First-principles data

| formula | space group | system | method | remark | result |
|---|---|---|---|---|---|
| PdSeS | Pca2₁ | - | r2SCAN | doubtful | N(E) within ~0.4 eV of EF 0.134 states/eV per atom |
| ordered Ta₁.₅Nb₀.₅C | P2/m | - | r2SCAN | - | N(E) within ~0.4 eV of EF 0.271 states/eV per atom |
| AlRu | R3̄m | - | PBEsol | - | N(E) within ~0.4 eV of EF 0.725 states/eV per atom; direction-averaged ωp 7.833 eV; Drude ħω_p (ab-plane component) 7.840 eV; Drude plasma energy ħω_p along the c axis 7.819 eV; orientationally averaged ρλ figure of merit 5.576 10⁻¹⁶ Ω m²; ρλ figure of merit for basal-plane transport 5.556 10⁻¹⁶ Ω m² |
| Ti3HfCN3 | R3m | - | PBEsol | - | N(E) within ~0.4 eV of EF 0.343 states/eV per atom |
| Mo₃ReS₅Se₃ | Pm | As_Se (site 2 of 3), 1 out of 6 | GFN1-xTB (tight binding) | doubtful: it relaxed to a cell whose proportions differ from the given one's by over 8% | N(E) within ~0.4 eV of EF 0.213 states/eV per atom |
| KAu4Sn2 | I4/mcm | Na substituting for K, 1 in 4 | PBE | - | N(E) within ~0.4 eV of EF 0.345 states/eV per atom |
| Na₂Re₂AsP | P4mm | neutral V_Re, biaxially strained by +3% in the (001) plane, cell of 24 atoms | r2SCAN | - | N(E) within ~0.4 eV of EF 0.490 states/eV per atom |
| Co₂Ni₂Si₇Ge | Fmm2 | neutral V_Si (site 3 of 5), supercell size: 24 atoms | r2SCAN | - | N(E) within ~0.4 eV of EF 0.281 states/eV per atom |
| HfZr₂N₃ | P2/m | - | LDA | - | N(E) within ~0.4 eV of EF 0.319 states/eV per atom |
| WSiC₂ | P6₃mc | - | PBE | - | N(E) within ~0.4 eV of EF 0.447 states/eV per atom |
| WReO6 | Pmma | As substituting for O (site 1 of 5), 8.33% As | r2SCAN | - | N(E) within ~0.4 eV of EF 0.180 states/eV per atom |
| ThGeSe | I4/mmm | Bi_Ge, 1 out of 10 | AM05 | - | N(E) within ~0.4 eV of EF 0.249 states/eV per atom |